With r²SCAN, we obtain for AgPd3Sc4 in No. 123 a lowest plasmon energy of 10.96 eV.

Calculations on Fe4Hf5In in No. 123 with r2SCAN+SOC yield an In orbital magnetic moment (spin quantization axis along b) of -0.006 μ_B.

Calculations on Au7GaGe2 in No. 65 with r²SCAN yield an asymmetry parameter η of the Ge EFG tensor of 0.12.

Calculations on the Au(111)/LiTaO3(11−20) interface with r2SCAN+rVV10 (remark: this method failed a lab check: a work of adhesion's change between two substrates) yield a W_sep of 0.44 J/m², an adhesion energy W_ad (capped at twice the metal's surface energy) of 0.44 J/m² and a contact angle θ of 130 deg.